## bare monoclinic HfO2(001), surface Hf atom (bonded to 4 O, and to 2 C of the adsorbate; 0.8 Å below the adsorbate-free surface's top heavy atom) beside intact adsorbed RuCp2, coverage 0.95 per nm²
r2SCAN on r2SCAN+rVV10 geometries results
remark: the surface is metastable, as it has a lower form; a bond of the surface opens
Bader charge of Hf (ground state): 2.51 e